{"formula": "Ga2TeSe", "sg": "R3m", "xc": "MACE-MPA-0+D3(BJ) (machine-learned potential)", "mean atomic volume [Å3/atom]": 27.0}
{"formula": "Al3As2Sb", "sg": "P3m1", "case": "(0001)-plane biaxial strain: -1%", "xc": "PBEsol", "mean atomic volume [Å3/atom]": 24.6}
{"formula": "SnSi3", "sg": "Pmn21", "xc": "LDA", "mean atomic volume [Å3/atom]": 22.5}
{"formula": "LaThW2B8", "sg": "Amm2", "case": "(001)-plane biaxial strain: +1.5%", "xc": "SevenNet-0 (machine-learned potential)", "mean atomic volume [Å3/atom]": 11.7}